oxygen on Ru(0001) at +2% strain was studied in the mean of r2SCAN and BEEF-vdW, where its oxygen adsorption energy (θ = 1/4 ML) equals -3.00 eV, its differential O adsorption energy from 1/4 to 1/2 ML equals -2.31 eV, its differential adsorption energy of oxygen on going from 1/2 to 1 monolayer equals -1.82 eV, its ΔΦ at 1/4 ML equals 0.25 eV, its ν⊥(O) at 1/4 ML equals 459 cm-1 and its energy cost of switching the first and second atomic layers with O on the surface equals 0.00 eV atom⁻¹.